Relaxed structures from a DFT study of interstitial O near the interface of amorphous SiO2 on amorphous InGaZnO4 (model 2)

They can include metastable forms and reference structures, such as a clean host or a free molecule. Learned potentials proposed many of the starting structures, and made any amorphous part.

A periodic cell (Ga40In40O301Si70Zn40, charge -1, net moment 1 μB), relaxed in HSE06:
491
Lattice="11 11 0 -11 11 0 0 0 26.7144" pbc="T T T"
In -2.683 5.673 0.026
In -2.792 16.511 0.021
O -7.527 9.024 0.066
In -0.009 9.055 0.105
O 3.561 9.08 0.133
O 6.978 12.379 0.104
In 0.006 20.054 0.092
Zn -1.907 12.138 0.205
Zn 9.074 12.222 0.193
O -3.816 12.33 0.153
O -3.745 3.859 0.488
Zn -0.167 3.589 0.631
O -6.111 12.938 0.585
Zn -0.26 14.533 0.627
O -3.879 14.79 0.636
O -4.305 6.846 0.726
O 6.701 6.82 0.721
O 6.815 9.401 0.889
Zn 5.896 11.072 0.901
O -4.152 9.407 0.957
O -1.191 10.552 1.038
O 9.805 10.62 0.966
Zn -5.04 11.122 0.96
Ga -8.39 10.499 1.067
Ga 2.571 10.564 1.109
Zn 2.665 7.594 1.213
Zn 2.673 18.562 1.221
O -1.165 7.826 1.396
O -1.188 18.942 1.41
Zn -7.864 13.295 1.52
O -1.421 2.447 1.731
O 3.947 6.255 1.681
Zn 2.382 13.602 1.737
O 3.978 17.276 1.731
O 1.494 9.23 1.813
O -6.688 10.785 1.83
O 4.263 11.054 1.791
O -1.398 13.435 1.832
O 1.473 20.212 1.793
O -2.045 5.327 2.04
O 1.029 15.11 2.026
O -1.969 16.333 2.027
O 0.819 4.489 2.087
O -9.165 11.949 2.07
O 1.674 11.897 2.171
Zn -0.302 0.809 2.32
Zn -0.188 6.398 2.256
In -2.441 9.206 2.296
In 8.505 9.274 2.272
Zn -0.307 17.547 2.332
Zn -0.399 11.745 2.458
In -3.064 3.435 2.576
In -5.246 6.642 2.603
In 5.711 6.628 2.58
In -3.089 14.382 2.613
O 1.486 17.857 2.929
O 1.552 6.925 2.958
O 3.553 14.38 2.981
In 2.794 5.259 3.133
O -7.564 14.315 3.078
In 2.848 16.287 3.213
O 7.441 7.642 3.431
O -4.385 13.007 3.449
O 6.636 13.043 3.386
O -3.522 7.635 3.467
Ga -6.401 10.207 3.544
Ga 4.578 10.301 3.473
O 8.935 10.845 3.521
Ga 1.656 8.645 3.63
O -2.049 10.807 3.56
O -4.25 16.065 3.646
Ga 1.63 19.606 3.621
O -4.241 5.075 3.669
O 3.555 8.803 3.74
In 0.109 3.638 3.811
Ga -2.484 5.994 3.782
O -7.482 8.74 3.774
O -4.61 10.166 3.846
O 6.372 10.213 3.765
In 0.06 14.609 3.779
Ga -2.529 16.989 3.772
Zn 4.839 13.432 4.027
O 0.221 1.648 4.114
Zn -6.165 13.426 4.096
Zn -9.007 11.874 4.156
Zn 1.94 11.856 4.288
O 0.179 12.656 4.26
O -1.831 4.041 4.371
O 4.434 6.264 4.406
O -0.898 6.673 4.398
Ga -3.615 11.641 4.448
Ga 7.394 11.68 4.405
O -1.851 15.055 4.377
O 4.438 17.266 4.443
O -0.949 17.691 4.397
O -7.099 11.623 4.511
O 3.888 11.657 4.516
O 0.946 10.042 4.633
O 0.949 21.042 4.59
O 1.544 4.668 5.105
Zn 6.876 8.684 5.098
Zn 10.148 11.166 5.069
O 1.535 15.655 5.075
Zn -4.103 8.659 5.15
Zn -0.891 11.117 5.159
Ga -5.263 16.169 5.329
Ga 5.743 16.155 5.332
Ga 3.72 7.721 5.443
Ga -7.304 7.723 5.473
O 1.798 7.814 5.574
O 8.654 12.349 5.636
O -6.416 14.681 5.64
O 4.573 14.67 5.614
O 1.756 18.793 5.551
O -2.372 12.334 5.672
O -5.989 9.023 5.994
O 5.033 9.016 5.98
Ga 2.775 3.654 6.14
In 0.269 6.357 6.088
O 6.637 6.73 6.141
O -2.692 9.568 6.132
O 8.277 9.566 6.113
Ga 2.769 14.647 6.133
In 0.239 17.35 6.088
O -4.375 6.737 6.165
O -4.839 11.974 6.3
O 6.185 11.979 6.255
O -8.632 12.843 6.274
O 2.354 12.84 6.287
In -1.985 3.259 6.377
O -3.946 4.238 6.416
In -1.984 14.247 6.385
O -3.942 15.234 6.408
Ga 1.091 20.509 6.443
Ga 1.116 9.498 6.475
In -6.7 11.081 6.538
In 4.337 11.067 6.522
O 0.001 0.008 6.878
O 0.009 10.986 6.936
O 3.958 6.694 7.037
O -1.449 5.324 7.099
O -1.448 16.321 7.093
O 3.929 17.71 7.057
Ga -3.261 5.804 7.328
O -8.32 9.905 7.279
O 2.709 9.92 7.285
Zn -3.152 11.392 7.306
Zn 7.88 11.388 7.26
Zn -4.846 13.714 7.281
Zn 6.161 13.701 7.272
Ga -3.263 16.798 7.321
Ga 0.896 1.514 7.39
O -0.136 3.028 7.368
Ga 0.887 12.513 7.41
O -0.149 14.022 7.4
O -0.136 19.357 7.444
Zn -5.467 7.755 7.509
Zn 5.551 7.754 7.495
O -0.121 8.349 7.461
Ga -1.937 8.845 7.595
Ga -1.956 19.841 7.569
O 2.808 4.136 7.905
O 2.798 15.135 7.897
O -2.951 13.289 8.143
O 8.054 13.281 8.127
O 1.053 6.113 8.169
O 1.037 17.116 8.172
O -2.787 18.4 8.347
Ga 2.956 5.97 8.365
O -2.778 7.403 8.358
Ga 2.936 16.965 8.376
Zn -0.08 4.548 8.575
O -6.608 11.625 8.616
O 4.422 11.627 8.601
Zn -0.084 15.548 8.594
O -2.629 10.124 8.805
O 8.377 10.124 8.785
Zn -7.68 13.524 8.881
Zn 3.326 13.523 8.872
O -5.598 14.082 9.022
O 5.404 14.085 9.007
O -3.827 5.275 9.074
O -5.591 8.745 9.081
O 5.421 8.74 9.071
O -9.368 12.48 9.08
O 1.642 12.479 9.093
O -3.826 16.272 9.071
Ga 0.647 7.825 9.228
In -7.469 9.709 9.179
In 3.553 9.716 9.18
Ga 0.635 18.833 9.217
O 2.556 7.755 9.556
O 2.544 18.75 9.563
Ga -2.399 2.708 9.803
O 4.147 5.766 9.824
Ga -2.305 6.198 9.823
Ga -2.398 13.711 9.816
O 4.141 16.763 9.822
Ga -2.313 17.203 9.824
Ga -5.359 15.67 9.923
Ga 5.638 15.67 9.916
Zn -1.174 10.586 10.038
Zn 9.826 10.586 10.022
O 0.489 20.585 10.042
O -1.514 4.399 10.128
O 0.481 9.574 10.062
O -1.517 15.406 10.139
O -1.052 1.518 10.197
O -0.689 7.084 10.245
O -1.05 12.519 10.21
O -0.701 18.1 10.239
In -3.963 8.988 10.287
In 7.047 8.993 10.275
In -5.715 12.363 10.408
In 5.296 12.369 10.4
Ga 0.681 1.997 10.535
Ga 0.685 12.994 10.544
O 1.044 3.786 10.919
O -7.303 13.636 10.863
O 3.707 13.644 10.853
O 1.04 14.786 10.923
Ga 3.665 7.077 11.146
O -7.536 10.552 11.069
O 3.468 10.556 11.068
O -3.645 13.172 11.11
O 7.356 13.167 11.101
Ga 3.663 18.077 11.145
O -3.147 7.155 11.178
O -3.152 18.158 11.181
O -4.906 10.654 11.295
O 6.093 10.652 11.288
O -2.288 9.75 11.537
O 8.713 9.754 11.525
Ga 2.745 3.894 11.695
In -9.454 10.101 11.746
Ga 2.745 14.891 11.69
O 5.918 15.759 11.746
In 1.553 10.1 11.751
O -5.078 15.763 11.752
Zn -0.427 4.682 11.908
O -5.744 7.86 11.896
O 5.256 7.861 11.902
Zn -0.434 15.675 11.921
O 0.909 1.092 12.11
O 0.92 12.091 12.12
In -1.363 7.956 12.244
In -1.369 18.96 12.246
O 2.981 5.668 12.26
O 2.67 8.251 12.289
O 2.979 16.666 12.256
O 2.668 19.251 12.293
In -3.372 11.419 12.427
In 7.622 11.412 12.429
Zn -4.087 14.399 12.683
Zn 6.916 14.399 12.673
O -0.256 6.312 12.845
In -4.337 6.434 12.761
In -6.634 9.636 12.754
In 4.372 9.639 12.753
O -0.26 17.314 12.842
In -4.339 17.439 12.772
Zn 1.434 7.039 13.188
Zn 1.436 18.025 13.175
O 0.284 9.056 13.31
O 0.271 20.068 13.294
O 2.627 3.406 13.469
O -4.807 12.827 13.494
O 6.191 12.834 13.491
O 2.63 14.4 13.463
O -0.661 3.449 13.617
O -2.926 4.721 13.56
O -0.662 14.451 13.632
O -2.927 15.722 13.573
O -2.864 7.582 13.826
O -8.587 10.478 13.803
O 2.428 10.468 13.808
O -2.864 18.587 13.839
In 0.962 2.109 13.883
O -2.045 11.691 13.87
O 8.927 11.652 13.894
In 0.963 13.111 13.893
O -5.437 10.47 14.178
O 5.577 10.476 14.174
In 3.461 5.086 14.28
In 3.473 16.076 14.271
O -5.72 6.207 14.42
O 5.274 6.21 14.432
Si 1.122 9.843 14.489
Si 1.108 20.845 14.479
Si -1.823 4.081 14.584
Si -1.83 15.074 14.599
Si -5.391 11.977 14.751
Si 5.613 11.983 14.751
O -10.858 11.047 15.017
O 0.155 11.054 15.006
O 2.16 6.497 15.088
O 2.164 17.483 15.069
Si 9.507 10.94 15.181
Si -1.483 10.959 15.155
O -6.833 12.541 15.237
O 4.166 12.531 15.241
Si -2.851 8.095 15.355
O 8.988 9.44 15.403
O -2.029 9.467 15.351
Si -2.854 19.079 15.378
O -2.674 3.004 15.451
O -2.693 14.002 15.461
O -6.986 8.217 15.61
O 4.014 8.222 15.633
O 1.639 2.441 15.732
Si -5.708 7.228 15.711
Si 5.287 7.227 15.726
O 1.649 13.442 15.742
O 1.418 19.888 15.736
O -1.134 5.001 15.753
O -4.413 8.147 15.806
O 6.58 8.149 15.815
O 1.425 8.903 15.761
O -1.14 15.981 15.778
O -4.403 12.112 16.043
O 6.596 12.136 16.045
Si 2.508 18.749 16.033
Si 2.509 7.757 16.06
Si -7.837 13.403 16.136
Si 3.173 13.402 16.144
O 3.86 3.982 16.17
O 3.88 14.977 16.162
O -2.164 7.204 16.491
O -1.819 11.753 16.511
O 9.168 11.75 16.527
Si -3.024 12.82 16.503
Si 7.98 12.836 16.501
O -2.206 18.16 16.515
O -5.91 6.216 16.957
O 5.079 6.213 16.971
Si -1.6 5.822 17.07
Si -1.61 16.794 17.1
Si 4.659 4.726 17.431
Si 4.649 15.741 17.429
O 2.536 7.49 17.636
O 2.529 18.479 17.607
O -7.83 12.929 17.667
O 3.19 12.942 17.681
O -5.056 14.879 17.806
O -2.746 5.042 17.898
O 5.919 14.897 17.864
O -3.052 13.364 18.021
O 7.951 13.405 18.011
O -2.721 15.999 17.961
O -0.448 6.19 18.144
O -0.45 17.18 18.157
O 0.738 0.788 18.405
O 0.783 11.77 18.425
Si -3.599 3.827 18.514
Si -3.608 14.782 18.526
O 3.626 15.836 18.645
O 3.683 4.784 18.685
Si 2.056 12.748 18.806
Si -8.982 12.762 18.779
O 1.41 3.187 19.233
Si 2.592 7.88 19.203
Si 2.569 18.913 19.161
O -1.109 9.777 19.26
O 1.44 14.16 19.288
O -1.147 20.785 19.255
O -8.024 9.456 19.373
O 3.005 9.416 19.461
Si -0.114 11.042 19.575
Si 10.85 11.052 19.557
Si -0.148 6.54 19.704
Si -0.14 17.547 19.71
O 1.155 7.481 19.795
O 1.135 18.525 19.764
O 3.686 7.012 19.995
O 2.931 12.037 19.975
O -8.12 12.063 19.962
O 3.648 18.059 19.985
O -3.623 3.89 20.12
O -3.701 14.808 20.127
Si 3.795 16.47 20.133
Si 3.798 5.422 20.176
O -1.06 1.136 20.364
O -1.297 7.434 20.428
O -1.035 12.13 20.362
O -1.29 18.436 20.441
O 0.082 5.122 20.469
Si -8.446 10.572 20.48
Si 2.585 10.563 20.534
O 0.14 16.141 20.485
Si 1.233 3.988 20.628
Si -1.691 8.996 20.604
O -10.04 10.475 20.593
O 0.988 10.485 20.634
Si -1.691 19.998 20.609
Si 1.278 14.995 20.664
O 5.262 16.265 20.683
O -5.792 16.163 20.84
O 2.601 4.764 21.019
O -3.279 9.063 20.959
O 7.723 9.055 20.976
O 2.664 15.762 21.029
Si -4.497 4.502 21.341
Si -4.499 15.407 21.407
O 0.967 2.857 21.741
O -1.152 9.975 21.835
O 9.847 9.985 21.838
Si -1.57 11.586 21.802
Si 9.427 11.598 21.813
O 1.008 13.889 21.805
O -7.807 10.365 21.913
O -3.186 11.541 21.904
O 7.809 11.539 21.929
O 3.218 10.408 21.984
O -3.668 5.567 22.187
Si -3.733 10.023 22.22
Si 7.283 10.011 22.241
O 5.897 14.32 22.244
O -3.599 16.489 22.16
O -5.324 9.93 22.276
O 5.692 9.896 22.312
O -4.996 14.228 22.375
O -0.926 12.514 22.945
O -0.936 1.538 22.954
Si -6.616 10.6 22.958
Si 4.44 10.637 22.993
Si 0.473 2.325 23.174
O 4.852 12.167 23.236
Si 0.483 13.277 23.195
O -6.29 12.139 23.256
O -1.462 4.953 23.387
O -2.155 7.4 23.395
O -1.375 15.967 23.389
O -2.172 18.374 23.376
Si -2.779 5.901 23.493
Si -2.737 16.853 23.475
Si -5.76 13.605 23.642
Si 5.311 13.661 23.572
O -3.162 9.707 23.708
O 7.872 9.701 23.724
O 1.415 12.24 24.032
O -9.584 12.312 24.019
O 0.507 3.602 24.148
O -7.1 14.455 24.055
O 0.756 6.202 24.202
O 3.971 14.393 24.162
O 0.472 14.485 24.245
O -7.069 9.882 24.315
O 0.924 16.997 24.298
Si -2.128 8.664 24.41
O 4.027 10.027 24.417
Si -2.118 19.621 24.407
Si -0.273 4.966 24.456
Si -0.242 15.89 24.51
O 3.104 7.547 24.671
O 6.458 13.762 24.718
O -3.511 16.548 24.827
O 3.227 18.333 24.751
O -3.53 5.635 24.864
O -0.719 9.216 24.882
O -4.758 13.585 24.903
O -0.69 20.133 24.876
Si 1.932 6.58 25.249
Si -6.985 8.639 25.326
Si 4.014 8.716 25.353
Si 2.065 17.383 25.377
O 5.562 8.239 25.457
O -5.406 8.322 25.482
Si 3.393 3.771 25.555
Si 1.291 1.386 25.651
O 2.596 5.15 25.678
Si 1.247 12.298 25.661
Si 3.488 14.546 25.695
O -2.831 8.14 25.804
O -2.842 19.101 25.783
O 2.79 15.983 25.899
O -0.792 4.946 26.011
O -0.836 15.888 26.037
O -0.134 1.941 26.181
O 2.429 2.548 26.171
O -9.364 10.933 26.241
O -0.166 12.851 26.209
O 2.404 13.405 26.241
O 1.592 10.849 26.26
Si 6.368 13.835 26.338
O 1.283 7.285 26.54
Si 6.741 8.166 26.537
Si -4.819 13.7 26.541
O -6.293 14.852 26.523
Si -4.247 8.213 26.574
O 4.779 14.164 26.637
O 1.319 18.151 26.581

A periodic cell (Ga40In40O301Si70Zn40, charge -2), relaxed in HSE06:
491
Lattice="11 11 0 -11 11 0 0 0 26.7144" pbc="T T T"
In -2.689 5.701 0.029
O -7.592 8.993 0.005
In -2.829 16.488 0.024
In -0.012 9.067 0.106
O 3.564 9.085 0.14
Zn -1.894 12.134 0.127
O 7.001 12.394 0.124
In 0.038 20.076 0.09
Zn 9.108 12.25 0.218
O -3.723 12.427 0.18
O -3.728 3.874 0.488
Zn -0.134 3.631 0.617
Zn -0.234 14.563 0.62
O 6.708 6.848 0.724
O -4.315 6.869 0.735
O -6.016 12.831 0.741
O -3.933 14.837 0.695
O -4.131 9.443 0.942
O 6.842 9.429 0.884
Zn 5.917 11.094 0.936
O -1.177 10.577 1.03
O 9.855 10.653 0.979
Zn -5.019 11.184 0.961
Ga -8.341 10.493 1.069
Ga 2.576 10.566 1.112
Zn 2.655 7.597 1.211
Zn 2.668 18.562 1.21
O -1.172 7.845 1.401
O -1.172 18.97 1.4
Zn -7.719 13.301 1.474
O -1.383 2.479 1.741
O 3.938 6.269 1.69
O 3.964 17.28 1.746
O 1.494 9.237 1.817
O -6.664 10.563 1.839
O 4.267 11.062 1.795
Zn 2.414 13.599 1.751
O 1.484 20.222 1.793
O -1.295 13.519 1.94
O -2.052 5.345 2.045
O 1.083 15.124 2.013
O -1.959 16.352 2.029
O 0.812 4.53 2.091
O -9.083 11.972 2.063
Zn -0.152 0.849 2.23
O 1.681 11.903 2.175
Zn -0.199 6.418 2.27
In -2.456 9.231 2.289
In 8.523 9.278 2.275
Zn -0.325 17.57 2.341
Zn -0.399 11.746 2.452
In -3.047 3.44 2.579
In -5.259 6.644 2.614
In 5.714 6.614 2.571
In -3.109 14.359 2.584
O 1.471 17.864 2.937
O 1.545 6.933 2.972
O 3.589 14.388 2.981
In 2.787 5.257 3.124
O -7.605 14.304 3.106
In 2.822 16.278 3.214
O 7.436 7.638 3.431
O 6.649 13.043 3.384
O -3.532 7.64 3.469
Ga 4.566 10.302 3.477
O 8.908 10.822 3.545
O -4.367 13.023 3.516
Ga 1.653 8.65 3.634
Ga -6.387 10.169 3.565
O -2.041 10.818 3.561
O -4.26 16.061 3.65
Ga 1.635 19.611 3.619
O -4.241 5.075 3.675
In -0.004 14.567 3.686
In 0.11 3.633 3.791
Ga -2.493 6.009 3.784
O -7.492 8.719 3.84
O 3.546 8.807 3.752
O 6.353 10.214 3.771
Ga -2.534 16.974 3.776
O -4.595 10.157 3.894
Zn 4.855 13.433 4.036
O 0.25 1.643 4.076
Zn -8.964 11.895 4.135
Zn -6.168 13.431 4.082
Zn 1.943 11.857 4.293
O 0.193 12.651 4.292
O -1.822 4.042 4.375
O 4.427 6.26 4.414
O -0.913 6.685 4.412
Ga 7.396 11.671 4.404
O -1.865 15.07 4.39
O -0.97 17.713 4.408
O -7.07 11.613 4.517
Ga -3.607 11.637 4.473
O 3.883 11.662 4.52
O 4.431 17.25 4.459
O -10.042 10.041 4.59
O 0.947 10.038 4.646
Zn 10.174 11.186 5.022
O 1.527 4.666 5.117
Zn 6.87 8.679 5.087
O 1.522 15.635 5.064
Zn -4.095 8.65 5.169
Zn -0.879 11.111 5.162
Ga 5.739 16.148 5.336
Ga -5.263 16.163 5.328
Ga 3.717 7.714 5.448
Ga -7.314 7.708 5.496
O 1.796 7.808 5.591
O 8.664 12.347 5.632
O 4.576 14.657 5.635
O 1.739 18.779 5.58
O -2.357 12.321 5.696
O -6.412 14.676 5.65
O -5.986 9.01 6.027
O 5.026 9.013 5.987
Ga 2.775 3.65 6.131
In 0.273 6.344 6.084
O -2.677 9.559 6.144
O 8.235 9.561 6.144
Ga 2.758 14.641 6.128
In 0.243 17.317 6.063
O -4.373 6.731 6.175
O 6.634 6.723 6.151
O -4.829 11.961 6.335
O 6.183 11.978 6.255
O -8.634 12.841 6.27
O 2.37 12.829 6.319
In -1.984 3.253 6.374
O -3.942 4.234 6.42
In -1.977 14.244 6.381
O -3.939 15.23 6.418
Ga 1.083 20.502 6.439
Ga 1.118 9.489 6.486
In -6.691 11.065 6.54
In 4.334 11.066 6.524
O -0.007 0.008 6.861
O 0.011 10.974 6.953
O -1.446 5.319 7.109
O 3.956 6.695 7.05
O -1.446 16.317 7.106
O 3.931 17.699 7.077
Zn 7.886 11.378 7.247
Ga -3.258 5.798 7.332
O -8.329 9.907 7.285
O 2.71 9.918 7.297
Zn -3.143 11.39 7.324
Zn -4.846 13.71 7.282
Zn 6.154 13.698 7.266
Ga -3.264 16.791 7.327
Ga 0.895 1.504 7.382
O -0.142 3.016 7.379
Ga 0.887 12.505 7.419
O -0.155 14.009 7.424
Zn -5.465 7.745 7.526
Zn 5.554 7.756 7.495
O -0.115 8.342 7.482
O -0.144 19.366 7.466
Ga -1.928 8.839 7.605
Ga -1.96 19.835 7.575
O 2.807 4.124 7.903
O 2.788 15.126 7.899
O 8.052 13.272 8.128
O 1.057 6.106 8.183
O -2.947 13.289 8.154
O 1.034 17.113 8.18
Ga 2.957 5.953 8.367
O -2.775 7.398 8.369
Ga 2.928 16.951 8.383
O -2.791 18.394 8.361
Zn -0.08 4.542 8.571
O -6.613 11.617 8.624
O 4.427 11.619 8.609
Zn -0.089 15.549 8.59
O -2.626 10.115 8.82
O 8.38 10.12 8.8
Zn -7.681 13.511 8.875
Zn 3.323 13.511 8.866
O -5.597 14.074 9.029
O 5.405 14.081 9.008
O -3.829 5.272 9.08
O -5.596 8.73 9.103
O 5.422 8.726 9.084
O -9.373 12.472 9.078
O 1.64 12.467 9.107
O -3.826 16.265 9.082
Ga 0.65 7.814 9.238
In -7.475 9.702 9.179
In 3.559 9.709 9.186
Ga 0.63 18.828 9.216
O 2.558 7.754 9.575
O 2.542 18.746 9.577
Ga -2.397 2.701 9.8
O 4.138 5.75 9.835
Ga -2.305 6.191 9.828
Ga -2.395 13.711 9.823
O 4.132 16.75 9.832
Ga -2.313 17.199 9.831
Ga -5.36 15.663 9.928
Ga 5.635 15.664 9.918
Zn -1.169 10.582 10.045
Zn 9.834 10.582 10.024
O -1.515 4.393 10.133
O 0.476 9.561 10.083
O 0.491 20.579 10.055
O -1.053 1.514 10.213
O -1.055 12.514 10.236
O -1.517 15.404 10.153
O -0.685 7.071 10.259
In -3.958 8.984 10.29
In 7.059 8.994 10.267
O -0.7 18.096 10.252
In -5.718 12.354 10.409
In 5.3 12.364 10.399
Ga 0.683 1.992 10.534
Ga 0.684 12.988 10.553
O 1.046 3.779 10.928
O -7.309 13.625 10.864
O 3.71 13.637 10.855
O 1.041 14.776 10.941
O -7.532 10.544 11.074
O 3.47 10.548 11.076
O -3.645 13.17 11.117
O 7.358 13.163 11.104
Ga 3.66 18.075 11.146
Ga 3.659 7.074 11.151
O -3.144 7.151 11.184
O -3.153 18.157 11.189
O -4.902 10.649 11.307
O 6.097 10.646 11.294
O -2.285 9.745 11.549
O 8.719 9.751 11.535
Ga 2.751 3.891 11.694
Ga 2.751 14.885 11.692
In -9.449 10.095 11.753
In 1.558 10.093 11.761
O -5.084 15.756 11.761
O 5.917 15.753 11.751
Zn -0.424 4.681 11.906
O -5.745 7.849 11.907
O 5.249 7.849 11.914
Zn -0.435 15.674 11.924
O 0.912 1.087 12.112
O 0.922 12.084 12.13
In -1.359 7.95 12.248
In -1.367 18.955 12.25
O 2.975 5.665 12.267
O 2.67 8.247 12.306
O 2.977 16.661 12.261
O 2.672 19.248 12.305
In -3.359 11.422 12.424
In 7.631 11.41 12.426
Zn -4.092 14.394 12.689
Zn 6.918 14.393 12.673
In -4.335 6.428 12.764
In -6.625 9.632 12.753
In 4.379 9.633 12.756
In -4.341 17.435 12.773
O -0.257 6.304 12.858
O -0.263 17.308 12.854
Zn 1.432 7.034 13.197
Zn 1.436 18.019 13.174
O 0.284 9.049 13.325
O 0.271 20.063 13.302
O 2.64 3.399 13.47
O -4.801 12.817 13.504
O 6.196 12.829 13.496
O 2.64 14.393 13.468
O -0.656 3.443 13.621
O -2.924 4.714 13.566
O -0.661 14.445 13.643
O -2.929 15.714 13.58
O -2.864 7.577 13.832
O -8.59 10.48 13.811
O 2.429 10.464 13.82
O -2.864 18.58 13.846
In 0.971 2.105 13.88
O 8.922 11.645 13.906
O -2.04 11.689 13.878
In 0.968 13.11 13.897
O -5.445 10.46 14.194
O 5.577 10.47 14.185
In 3.464 5.083 14.282
In 3.479 16.072 14.27
O -5.714 6.199 14.429
O 5.277 6.203 14.441
Si 1.124 9.838 14.501
Si 1.108 20.841 14.486
Si -1.817 4.075 14.587
Si -1.832 15.066 14.606
Si -5.39 11.968 14.759
Si 5.617 11.979 14.755
O -10.859 11.04 15.027
O 0.156 11.047 15.02
O 2.162 6.489 15.099
O 2.165 17.475 15.066
Si 9.506 10.932 15.189
Si -1.482 10.956 15.163
O -6.83 12.541 15.242
O 4.17 12.53 15.244
Si -2.85 8.091 15.36
O 8.989 9.432 15.413
O -2.035 9.467 15.358
Si -2.854 19.071 15.384
O -2.665 2.999 15.458
O -2.697 13.996 15.47
O -6.984 8.208 15.618
O 4.018 8.214 15.642
O 1.64 2.442 15.732
Si -5.705 7.221 15.718
Si 5.29 7.219 15.734
O 1.652 13.439 15.747
O 1.422 19.882 15.742
O -1.129 4.999 15.755
O -4.411 8.141 15.815
O 6.582 8.144 15.824
O 1.43 8.897 15.774
O -1.143 15.972 15.786
Si 2.508 18.738 16.032
Si 2.512 7.75 16.07
O -4.403 12.104 16.053
O 6.596 12.137 16.052
Si -7.836 13.403 16.138
Si 3.177 13.4 16.146
O 3.864 3.979 16.177
O 3.884 14.974 16.165
O -2.157 7.203 16.495
O -1.819 11.75 16.519
O 9.166 11.742 16.537
Si -3.025 12.815 16.512
Si 7.984 12.832 16.507
O -2.207 18.152 16.522
O -5.904 6.211 16.967
O 5.087 6.205 16.981
Si -1.593 5.821 17.072
Si -1.614 16.785 17.107
Si 4.66 4.721 17.441
Si 4.652 15.735 17.433
O 2.545 7.483 17.646
O 2.523 18.453 17.603
O -7.835 12.928 17.668
O 3.196 12.941 17.684
O -5.06 14.87 17.826
O -2.742 5.041 17.897
O 5.924 14.893 17.869
O -3.054 13.358 18.031
O 7.956 13.404 18.017
O -2.726 15.991 17.969
O -0.442 6.188 18.146
O -0.452 17.171 18.163
O 0.729 0.791 18.397
O 0.794 11.762 18.426
Si -3.593 3.827 18.518
Si -3.609 14.775 18.544
O 3.627 15.826 18.647
O 3.678 4.782 18.69
Si 2.064 12.743 18.81
Si -8.989 12.759 18.778
O 1.408 3.183 19.237
Si 2.604 7.869 19.214
Si 2.569 18.9 19.153
O -1.163 20.788 19.249
O -8.027 9.446 19.344
O -1.1 9.773 19.261
O 1.445 14.152 19.294
O 3.018 9.405 19.47
Si 10.843 11.049 19.549
Si -0.103 11.035 19.577
Si -0.143 6.535 19.708
Si -0.14 17.541 19.714
O 1.164 7.471 19.802
O 1.139 18.514 19.764
O 3.698 7.002 20.006
O 2.941 12.029 19.975
O -8.128 12.051 19.955
O 3.652 18.053 19.98
O -3.614 3.899 20.122
O -3.694 14.798 20.143
Si 3.796 16.465 20.134
Si 3.8 5.409 20.186
O -1.051 1.136 20.368
O -1.292 7.432 20.427
O -1.02 12.127 20.362
O -1.288 18.437 20.439
O 0.078 5.116 20.469
Si -8.45 10.554 20.461
Si 2.596 10.556 20.539
O 0.139 16.134 20.487
Si 1.23 3.982 20.635
Si -1.686 8.993 20.606
O -10.044 10.45 20.567
O 1 10.476 20.634
Si -1.691 19.998 20.61
Si 1.279 14.99 20.67
O 5.262 16.255 20.683
O -5.793 16.129 20.846
O 2.594 4.763 21.022
O -3.274 9.063 20.955
O 7.725 9.056 20.981
O 2.662 15.761 21.03
Si -4.489 4.508 21.344
Si -4.492 15.394 21.43
O 0.964 2.852 21.745
O -1.144 9.972 21.834
O 9.855 9.983 21.835
Si -1.564 11.583 21.8
Si 9.439 11.598 21.82
O 1.012 13.885 21.811
O -7.813 10.327 21.888
O -3.179 11.542 21.886
O 7.82 11.541 21.927
O 3.229 10.407 21.989
O -3.673 5.588 22.183
O -5.326 9.944 22.246
Si -3.737 10.03 22.211
Si 7.293 10.015 22.247
O -3.599 16.506 22.152
O 5.702 9.898 22.323
O 5.921 14.323 22.251
O -4.959 14.223 22.414
Si -6.626 10.605 22.93
O -0.921 12.506 22.946
O -0.921 1.53 22.963
Si 4.449 10.642 23.001
Si 0.482 2.332 23.189
O -6.335 12.153 23.189
O 4.863 12.174 23.225
Si 0.483 13.275 23.202
O -1.467 4.972 23.378
O -2.162 7.415 23.394
O -1.377 15.974 23.378
O -2.161 18.385 23.372
Si -2.785 5.915 23.494
Si -2.736 16.865 23.469
Si 5.33 13.663 23.577
O -3.173 9.716 23.7
O 7.89 9.712 23.725
Si -5.783 13.597 23.657
O 1.42 12.244 24.038
O -9.565 12.337 24.033
O -7.116 14.479 24.013
O 0.49 3.621 24.143
O 0.744 6.235 24.189
O 3.992 14.398 24.163
O 0.456 14.482 24.248
O -7.063 9.871 24.281
O 0.924 16.985 24.287
Si -0.277 4.992 24.449
Si -2.142 8.677 24.412
O 4.032 10.048 24.428
Si -2.103 19.628 24.41
Si -0.252 15.892 24.508
O 3.103 7.574 24.665
O 6.475 13.753 24.723
O 3.232 18.312 24.708
O -3.51 16.562 24.818
O -3.538 5.639 24.861
O -0.738 9.241 24.886
O -4.831 13.489 24.941
O -0.674 20.139 24.877
Si 1.929 6.599 25.237
Si -6.994 8.628 25.293
Si 4.019 8.73 25.36
Si 2.07 17.38 25.361
Si 3.468 3.84 25.544
O -5.414 8.329 25.486
O 5.57 8.265 25.461
Si 1.358 1.435 25.671
O 2.571 5.171 25.655
Si 1.265 12.305 25.669
Si 3.506 14.551 25.696
O -2.843 8.137 25.799
O -2.835 19.115 25.779
O 2.798 15.982 25.89
O -0.798 4.979 26.003
O -0.851 15.89 26.03
O -0.076 1.977 26.211
O 2.495 2.59 26.161
O -0.141 12.865 26.232
O 2.43 13.403 26.237
O 1.602 10.853 26.26
O -9.323 10.972 26.255
Si 6.387 13.843 26.344
O -6.218 14.971 26.421
O 1.278 7.312 26.528
Si 6.754 8.189 26.539
Si -4.256 8.238 26.581
Si -4.937 13.744 26.594
O 4.797 14.175 26.637
O 1.318 18.14 26.565
